First-principles data

Formula; System; Method; Remark; Ga 2p3/2 binding energy shift relative to the substrate peak [eV]
bare amorphous InGaZnO4; "surface Ga atom (bonded to 4 O, and to N of the adsorbate; 1.8 Å below the adsorbate-free surface's top heavy atom) beside intact adsorbed Ti(NMe2)4, coverage 0.86 per nm²"; PBEsol ΔSCF on r2SCAN+rVV10 geometries; "its lab check passed, but had no case like this; one small patch, and a learned potential made the glass; at best metastable, as a reacted form is lower"; -0.25